First-principles data

r2SCAN+U run on Cr2V8O11 (P-1) finished: net spin moment = 0.00 μ_B/atom
r2SCAN+U+rVV10 run on Sr3Fe3O8 (Cm) finished: cell volume per atom = 12.5 Å³/atom
DFT (r2SCAN) run on BaTaSbO6 (P-6c2) finished: E_form = -2.64 eV/atom
DFT (r2SCAN) run on PmCuSi (I41md) finished: ρ_calc = 6.58 g cm⁻³, decomposition energy ΔEd (compound minus competing phases) = 27 meV/atom, DOS at the Fermi level = 0.68 per eV per atom
r2SCAN+U run on LiMnF3 (R3m) finished: E_form = -2.96 eV/atom
hybrid DFT (HSE06) run on CsGeBr2Cl (Cm) finished: calculated Eg^dir = 1.42 eV
DFT (r2SCAN) run on Ba7Al10 (R-3m) finished: cell volume per atom = 30.8 Å³/atom
r2SCAN+rVV10 run on BaCr2Sb2 (I4/mmm) finished: ρ_calc = 6.06 g cm⁻³, decomposition energy ΔEd (compound minus competing phases) = 49 meV/atom, cohesive energy of the solid = 3.57 eV/atom, DOS at the Fermi level = 0.52 per eV per atom
DFT (r2SCAN) run on cerussite (PbCO3) (Pnma) finished: E_form = -1.49 eV/atom; vs lab value: formation enthalpy = -699.1 kJ/mol (orthorhombic, 298 K)
DFT (r2SCAN) run on CdInI3 (Cmcm) finished: cell volume per atom = 37.4 Å³/atom
DFT (PBE) run on Na6O(CO3)2 (P-3) finished: net spin moment = 0.00 μ_B/atom
r2SCAN+D4 run on CH3SeCl3 (C2/m) finished: E_form = -0.34 eV/atom
DFT (r2SCAN) run on Ta6Zn17 (P-3m1) finished: cell volume per atom = 15.4 Å³/atom
DFT (r2SCAN) run on Gd2Rh2Pd2P3 (I-4m2) finished: shear modulus = 48 GPa, modulus of elasticity = 129 GPa
r2SCAN+U+V (U and V by linear response) run on CoWCl5 (C2/m), element: W finished: largest magnetic moment on any atom calculated with r2SCAN+U+V = 2.71 Bohr magnetons
r2SCAN+rVV10 run on HgSe (R-3) finished: ρ_calc = 7.19 g cm⁻³, decomposition energy ΔEd (compound minus competing phases) = 96 meV/atom, cohesive energy of the solid = 1.88 eV/atom; vs lab value: HgSe (F-43m): cohesive energy = 1.82 eV per atom (298 K); HgSe (tiemannite, F-43m): density = 8.26 g/cm³ (given as specific gravity of mineral)